Calculated properties

According to r2SCAN, TiCoH5 (space group P4/mmm) has a computed band gap of 0.00 eV.
At the HSE06 level, CsHgPb (space group I-4) shows a computed band gap of 0.38 eV.
According to HSE06, K2NaGaP2 (space group Ibam) has a computed band gap of 2.20 eV.
According to r2SCAN, Zr2CN (space group P4/mmm) (no spin) has a computed band gap of 0.00 eV.